Computed values

We ran r²SCAN on Rh3Si4 (space group Pnma) and found that its shear elastic modulus is 100 GPa and its Young's modulus E is 257 GPa.

We ran r²SCAN on Ir3FeEr2(0001) (space group P63/mmc, no. 194) and found that its WF is 2.91 eV.

We ran r²SCAN on Ta2HfB4 (space group Immm, no. 71) and found that its volumetric mass density is 13.02 g cm⁻³, its ΔE vs. competing phases is 17 meV/atom, its cohesive energy per atom is 7.67 eV per atom and its Fermi-level density of states is 0.13 per eV per atom.

We ran r²SCAN on Ga2La5 (space group C2/c, no. 15) (spin-unpolarized) and found that its ΔE_f is -0.38 eV per atom.